Computed values

According to DFT (r2SCAN), BaCa2Cu (Cmcm) has a mean Bader charge (Ba) of 0.79 e, a mean Bader charge (Ca) of 0.81 e and a mean Bader charge (Cu) of -2.34 e.
According to DFT (r2SCAN), Pt2Pd2Mg3 (C2/m, No. 12) has a states at the Fermi level per eV per atom of its element (Pd 4d) of 0.18 and a states at the Fermi level per eV per atom of its element (Pt 5d) of 0.36.